First-principles data

PET-OMat-S (machine-learned potential) gives a neutral Cu vacancy in Eu2AgCuP2 (space group P-6m2, no. 187) (24-atom cell, μ_i = μ_i(pure element)) a formation enthalpy of 0.10 eV. DFT-PBEsol gives a neutral Li interstitial in Ga5Al2Sb7 (space group Imm2, no. 44) (28-atom cell, μ_i = μ_i(pure element)) a formation enthalpy of -0.10 eV. DFT-PBE predicts that a neutral N vacancy in willemite-II Si3N4 (space group I-43d) (28-atom cell, Si-rich) has a formation enthalpy of 3.42 eV. DFT-r2SCAN predicts that a neutral Cd vacancy in Na2CdPb (space group F-43m) (32-atom cell, from the pure elements) has a formation enthalpy of 0.62 eV. PET-OMat-S (machine-learned potential) predicts that a neutral Se vacancy in a sheet of WSe2 (36-atom cell, W-rich growth conditions) has a formation enthalpy of 2.08 eV. DFT (LDA) gives a neutral P vacancy in beta-Li3PO4 (space group Pmn2_1, no. 31) (32-atom cell, μ_i = μ_i(pure element)) (remark: doubtful: it includes the strain energy of another functional's geometry) a formation enthalpy of 16.70 eV. PBEsol+D3(BJ) gives a neutral Se vacancy (site 5 of 7) in Te5Se7 (space group P1, no. 1) (36-atom cell, Se-rich growth conditions) (remark: doubtful: it includes the strain energy of another functional's geometry) a formation enthalpy of 1.31 eV. AM05 predicts that a neutral Ni self-interstitial in Co3NiSi8 (space group I4/mmm, no. 139) (24-atom cell, μ_i = μ_i(pure element)) (remark: doubtful: it includes the strain energy of another functional's geometry) has a formation enthalpy of -0.40 eV. PET-OMAD-S (machine-learned potential) predicts that a neutral Nb vacancy (site 1 of 2) in TaNbN2 (space group Cm, no. 8) (24-atom cell, μ_i = μ_i(pure element)) has a formation enthalpy of 2.61 eV. optB88-vdW predicts that a neutral N interstitial in CsSi (space group Cmcm, no. 63) (36-atom cell, Cs-rich growth conditions) (remark: doubtful: it includes the strain energy of another functional's geometry) has a formation enthalpy of -0.55 eV. DFT-PBEsol gives a neutral In self-interstitial in Cu2InGaTe4 (space group I-4, no. 82) (32-atom cell, μ_i = μ_i(pure element)) a formation enthalpy of 1.58 eV. DFT-PBEsol gives a neutral Ti vacancy in B2 TiOs (space group Pm-3m, no. 221) (32-atom cell, Os-rich growth conditions) a formation enthalpy of 3.63 eV.